Calculated properties

At the LAK on r²SCAN geometries level, an O atom (bonded to 4 Zn; 3.59 Å from the defect) at an O vacancy (charge 0; the missing O was bonded to 1 Ga and 3 Zn; nearest metals Zn at 1.2 Å, Ga at 1.9 Å, Zn at 2.3 Å, Zn at 2.6 Å and Zn at 3.6 Å) in amorphous In-Ga-Zn oxide (In:Ga:Zn = 2:1:2) (remark: such values missed their lab check; a learned potential made the glass) shows a C_Q(¹⁷O) of -1.97 MHz. According to r2SCAN, an excess fluorine atom in a-Ru72B28 (in one cell, at the highest saddle of the easiest endless path, with nearby atoms B 1.89, Ru 2.11, Ru 2.22, Ru 2.27, Ru 2.28 Å away) (remark: a learned potential made the glass) has a QTAIM charge on F of -0.75 e, a partial atomic volume Ω_F (rough estimate) of 10.1 Å^3 and a largest displacement magnitude among host atoms (on Ru) of 0.58 Å. At the rev-vdW-DF2//r²SCAN+rVV10 level, the removal of one surface atom as GeF(g) on Ge(100)-(2×1), with one OH and one H on each dimer, and every OH on the same side of the row, after replacing 1.6 OH per nm² by F (1.28 nm² cell) (remark: not checked against measurements; an upper bound) shows a removal energy at the easiest site found, with any ligands taken from the surface of 4.18 eV. At the PBEsol (partly with r²SCAN force constants) + T-matrix level, Er incorporated on the Zn sublattice in zinc oxide (ZnO) (charge state +1) (remark: not checked against measurements; the defect's scattering is probably a little low; a charged defect's resonance can depend on the cell's size) shows a lowest phonon scattering resonance frequency (sharp or broad) from phase-shift analysis of 1.4 THz. At the HSE06-D3(BJ)//r²SCAN+rVV10 level, the etch step SOCl2(g) → 2 Cl (each on 1 In) + SO (on 1 In and 1 P) (SOCl2 breaking its S-Cl bond) on bare InP(110) (1.47 nm² cell) (remark: not checked against measurements; a lower path may exist) shows a barrier height measured from the adsorbed state of 0.20 eV, a saddle-point energy relative to the separated reactants of -0.46 eV, a reverse activation energy of 1.86 eV and an overall barrier (largest rise from any state to a later one) of 0.20 eV. According to r²SCAN+rVV10//rev-vdW-DF2, the reaction Mo(CH2CHCH2)Cp(CO)2* → Mo(CH2CCH2)Cp(CO)2* + H* on Mo(321) precovered with 1.8 CH2CHCH2 per nm² (1.67 nm² cell) (remark: the same calculation in rev-vdW-DF2 missed its lab check on clean surfaces' barriers; the layer rearranges into a higher form than its reference, and a lower one may exist; an adsorbate's ring lies on the surface, and has nearly left its metal; the search may have missed a lower arrangement of the layer) has an intrinsic activation energy of the surface step, from the adsorbed reactant of 1.07 eV. At the r2SCAN level, an O atom (bonded to 3 Ga; 2.72 Å from the defect) at interstitial H (charge -1; as a hydroxyl; nearest metals Ga at 2.4 Å, Ga at 2.4 Å, Ga at 2.5 Å, Ga at 2.7 Å and In at 2.9 Å) in amorphous In-Ga oxide (In:Ga = 1:2) (remark: such values missed their lab check; a learned potential made the glass; metals trap two of the electrons, and in HSE06 such forms are almost never as stable as charge +1; includes a lasting rearrangement of the glass) shows a C_Q(¹⁷O) of 6.06 MHz and an electric field gradient asymmetry parameter of 0.21. According to DD-RSH-CAM, K on Al's site in InAl3As4 [P-43m] (an ordered alloy) has a q_max (stable charge states) of 1 e and a lower end of the stable charge-state range of -2 e. At the HSE06 level, a •As≡Ga3 dangling bond with an added H, near the interface of HfO2 on GaAs(110) (1.1 Å into GaAs from interface 2, bottom GaAs (110) face / HfO2) (remark: one site in one model) shows a total spin magnetisation in charge state 0 of 0.00 μB. At the harmonic transition-state theory on RPBE//rev-vdW-DF2 level, the reaction Ti(N(CH3)2)3(Cp)* → Ti(CH3NCH2)(N(CH3)2)2(Cp)* + H* on Si-terminated C54-TiSi2(111) precovered with 3.3 N(CH3)2 per nm² (supercell area of 1.82 nm²) (remark: the surface itself rearranges; may be too fast, as any rise to the separated fragments isn't counted) shows a log10(sr) at 300 °C, with sr the reactive sticking coefficient without blocking by the layer of -24.5. At the r2SCAN level, an O atom (bonded to 1 In and 2 Ga; 2.91 Å from the defect) at an O vacancy holding one H (charge +1; as H on metal; the missing O was bonded to 2 In and 2 Ga; nearest metals Ga at 1.6 Å, In at 2.2 Å, In at 2.3 Å, Ga at 2.6 Å and Ga at 3.6 Å) in amorphous In-Ga-O with In:Ga = 1:1 (remark: not checked against measurements; a learned potential made the glass; without the cell's charged background, about 0.2 eV higher per unit of positive charge; with the core hole its sign may differ) shows an initial-state O 1s core-level binding energy shift relative to the O average in the defect-free film of 0.41 eV and an initial-state O 1s core-level binding energy shift relative to the same atom in the defect-free structure of -0.14 eV. At the r2SCAN level, Ge_Al at a c-type screw threading dislocation in aluminum nitride (AlN) [#186] (b = [0001], u = [0001], lowest-energy core of those found, linear defect density 1/(10.0 Å)) shows a d_min(Ge–X) in bulk, X = any neighboring atom, charge state +1 of 1.87 Å and a q_Löwdin(Ge), bulk, defect charge +1 of 1.27 e. According to r²SCAN+rVV10, a ferroelectric Pca2_1 Hf0.5Zr0.5O2(111) film sandwiched between Ru(0001) electrodes under short-circuit conditions (6 cation planes thick, ordered alloy, hcp Ru strained to fit the film, abrupt single-domain model, polarization counted from cubic fluorite, with Nb in place of the metal of the electrode's first plane at its top interface, polarized away from the top interface, at the interface that the polarization points away from) (remark: not checked against measurements) has a height of the first electrode layer above the film's outermost cations of 2.87 Å, a first-layer buckling of the electrode of 0.43 Å, an area-normalized Bader charge of the adjacent half-electrode of 3.92 e/nm², an average net Bader charge of the outermost O in the film of -1.37 e and a maximum protrusion of film oxygen beyond the film's outermost cations of 1.30 Å. According to PBE0-D3(BJ)/SMD//B3LYP-D4, Ge-Ge bond cleavage by F⁻ in the germanium cluster model Ge(GeH3)(OH)2-GeH3 in water (2 added explicit waters, c(etchant) = 1 mol/L, along the associative path) (remark: this method missed its lab check) has a Gibbs free energy of the product complex relative to the separated reactants at 25 °C of 23.8 kJ mol⁻¹. According to PBEsol (partly with r²SCAN force constants) + T-matrix and Boltzmann transport, Au incorporated on the Hf sublattice in monoclinic hafnium oxide (q = -3, Au relaxed into a vacancy–Au_i-like complex, phonon–electron scattering omitted, n_def = 1 × 10^20 cm^-3) (remark: the same calculation in r2SCAN missed its lab check on dopants that give free carriers; the defect's scattering is probably a little low; the host's anharmonic force constants fit less well than usual) has a ⟨τph-def⁻¹⟩ at 1.5 THz of 180 ns⁻¹, a ⟨τph-def⁻¹⟩ at 2 THz of 130 ns⁻¹, a ⟨τph-def⁻¹⟩ at 3 THz of 120 ns⁻¹, a ⟨τph-def⁻¹⟩ at 4 THz of 110 ns⁻¹, a ⟨τph-def⁻¹⟩ at 6 THz of 140 ns⁻¹ and a ⟨τph-def⁻¹⟩ at 8 THz of 160 ns⁻¹. According to DD-PBE0 on HSE06 geometries, Pt incorporated on the Ga sublattice in gallium arsenide (GaAs) (charge -2, spin 1/2, about Cs symmetry, nucleus: Ga with 4 As at 2.44 to 2.48 Å, 4.02 Å from the atom with the most spin, mean of 2 alike) (remark: the isotropic part lacks core polarization) has an A_iso(⁶⁹Ga) of 45.7 MHz and a dipolar hyperfine coupling T(⁶⁹Ga) (A∥ = A_iso + 2T) of 3.34 MHz. At the r2SCAN level, Ge_As substitutional defect at a 90° Shockley partial with As core in boron arsenide (BAs) [#216] (Burgers vector 1/6⟨112⟩, line along ⟨110⟩, glide plane (111), core structure: glide set, with the double-period reconstruction, one defect per 13.5 Å of line) (remark: this method missed its lab check in Si; the clean core has a lower form, which was corrected for; the clean dislocation would itself be charged; includes the potential of a charged line, which depends on the cell) shows a defect–dislocation interaction energy at defect charge q = -1, with attraction counted as positive of 1.14 eV. At the HSE06 on r²SCAN geometries level, an O atom (bonded to 2 In and 1 Ga at 1.85 to 2.19 Å) in amorphous In-Ga-Zn oxide (In:Ga:Zn = 3:2:1) (defect-free, quenched sample 4) (remark: such values missed their lab check; a learned potential made the glass) shows a C_Q(¹⁷O) of 4.75 MHz. At the r²SCAN+rVV10 level, an O atom (in C2H6GaO3; bonded to O and Ga; accepting an H bond from O) of the adsorbed product of the step O-GaMe2* + O3 → O-GaMe(OOOMe)* (earlier: GaMe3 binds at O-H and loses Me as CH4) on low-cristobalite SiO2 (101) facet terminated by single silanols at 4.9/nm² (coverage 0.61 × 10¹⁴ cm⁻²) (remark: the product may have lower forms) shows a d(O–O) of 1.44 Å, a r(O-Ga) of 1.85 Å, a H···acceptor distance of the hydrogen bond accepted from O of 1.64 Å and a height h above the top non-H atom of the adsorbate-free slab of 1.2 Å. According to PBEsol on HSE06 geometries, B incorporated on the C sublattice complexed with Al incorporated on the Si sublattice in 3C-silicon carbide [#216] (3C polytype, charge -1, spin 1/2, about C3v symmetry, nucleus: Si with 3 C at 1.89 to 1.91 Å and 1 B at 1.91 Å, 1.91 Å from the atom with the most spin, mean of 3 alike) has a net spin within the atom's Voronoi cell of 0.019 electrons. At the optB88-vdW//rev-vdW-DF2 level, Rh(C2H4)2(C5H7O2) on CH3-precovered Rh(211) (5.6 CH3 per nm²) (1.78 nm² cell, acac: acetylacetonate) (remark: the same calculation in rev-vdW-DF2 missed its lab check on clean surfaces; it binds differently on the clean surface) shows a change in E_ads with respect to the pristine surface (positive = less strongly bound) of 1.70 eV. At the HSE06 on r²SCAN geometries level, an H atom (of a hydroxyl; nearest O at 1.037 and 1.50 Å; its O has Ga at 1.88 Å (which has 4 O), Zn at 1.98 Å (4 O)) at interstitial H (charge +1; as a hydroxyl; nearest metals Ga at 2.3 Å, Zn at 2.4 Å, Ga at 2.4 Å, Ga at 2.6 Å and Zn at 2.7 Å) in amorphous Ga-Zn-O with Ga:Zn = 1:2 (remark: such values missed their lab check, which had only other elements; a learned potential made the glass) shows an electric quadrupole coupling constant C_Q of the ²H nucleus of 0.120 MHz and an electric field gradient asymmetry parameter of 0.17. According to DD-r²SCAN, Sn incorporated on the Zr sublattice in monoclinic zirconia [#14] (total magnetic moment 1 μB for q = -1 and 0 μB for q = -2) (remark: one charge is never the lowest (negative U); the host also self-traps holes; such values missed their lab check) has a PL FWHM (0 K, hole capture, initial charge -2) of 0.58 eV. At the HSE06 level, an O vacancy with 2 N in place of 2 O beside it near the interface of Al2O3 on Si(001) (located 0.2 Å into the amorphous Al2O3 film from interface 1, the upper (001) silicon surface) (remark: one site in one model; shallow levels aren't counted; includes a wider rearrangement of the stack; its rebonding leaves an atom further out short of a bond) shows an equilibrium trap charge state with EF at Ev of Si of 2 e and a q(EF = EC), Si of -2 e. According to PBEsol on r²SCAN+rVV10 geometries, a ferroelectric Pca2_1 ZrO2(001) film sandwiched between O-terminated RuO2(100) electrodes under short-circuit conditions (8 cation planes thick, rutile RuO2 strained to fit the film, abrupt single-domain model, polarization counted from cubic fluorite, polarized from bottom to top, with one O moved from the film's outermost layer into the electrode at the top interface, one per 80 Å², neutral cell) (remark: the same calculation in r2SCAN+rVV10 missed its lab check; an electrode reconstructed; an energy is sensitive to spin; the film's middle turned into the tetragonal phase) has an O transfer energy from the film into the electrode of 4.24 eV. At the binary-encounter-Bethe (BEB) theory on Hartree-Fock orbitals with an ωB97M-V threshold level, gaseous SbMe2(NEtMe) (name: (ethylmethylamido)dimethylantimony) (remark: not checked against measurements) shows an electron energy at the ionization cross section maximum of 70 eV. According to binary-encounter-Bethe (BEB) theory on G0W0 levels//ωB97X-D3(BJ), gaseous Hf(SiMe3)Cl3 (name: trichloro(trimethylsilyl)hafnium) (remark: not checked against measurements) has a Maxwellian electron-impact ionization rate coefficient at Te = 2 eV of 7.1e-16 m³/s, a Maxwellian electron-impact ionization rate coefficient at Te = 3 eV of 5.9e-15 m³/s, a Maxwellian electron-impact ionization rate coefficient at Te = 5 eV of 3.9e-14 m³/s and a Maxwellian electron-impact ionization rate coefficient at Te = 10 eV of 2e-13 m³/s. At the r²SCAN on r²SCAN+rVV10 geometries level, a substrate-free Hf0.5Zr0.5O2 film with a thickness of 8 cation layers, cut parallel to the (011) plane of the polar Pca21 crystal (3 H2O adsorbed per side and 1 H⁺ moved to the negative side from the positive side for every 37 Å², alternately stacked Hf and Zr planes, polar direction parallel to c) (remark: not checked against measurements) shows a surface energy per unit area (mean of both faces, relative to the crystal and free H2O at 0 K) of -0.2 J/m^2 and a formation energy relative to monoclinic P21/c bulk and gas-phase H2O at 0 K of 4.8 meV per cation. According to r2SCAN, an O atom (bonded to 3 Ga; 3.56 Å from the defect) at an O vacancy holding one H (charge +1; as H on metal; the missing O was bonded to 3 Ga; nearest metals Ga at 1.9 Å, Ga at 2.0 Å, Ga at 2.3 Å, Ga at 3.4 Å and Ga at 3.4 Å) in amorphous Ga-Zn-O with Ga:Zn = 5:1 (remark: such values missed their lab check; a learned potential made the glass) has a C_Q(¹⁷O) of 3.16 MHz and an electric field gradient asymmetry parameter of 0.50. At the PBEsol level, an α-In2Se3-type monolayer of Al2SSe2 (Se-Al-S-Al-Se from the bottom) (homogeneous switching at fixed cell) (remark: not checked against measurements) shows a switching energy barrier of 130.19 meV per 5-atom cell. According to binary-encounter-Bethe (BEB) theory on G0W0 levels//ωB97X-D3(BJ), gaseous PH2(OMe) (name: methoxyphosphine) (remark: not checked against measurements) has an electron energy at the ionization cross section maximum of 74 eV. According to rev-vdW-DF2, 2L BN (parallel stacking, Ab Bc → Ab Ca sliding) (out-of-plane pressure of 0.5 GPa, stacking labeled bottom to top, anions in uppercase) (remark: not checked against measurements) has an ideal interlayer shear strength of 304 MPa.